Crystal & Space group & System & Method & Net moment [μB per atom] \\
\hline
intermetallic MnAl & Pm$\bar{3}$m, #221 & under biaxial strain of +2.4% in the (001) plane, other dimensions fixed & MS1 & 1.50 \\
TiZr2CrN4 & R3m & - & HSE06 & 0.25 \\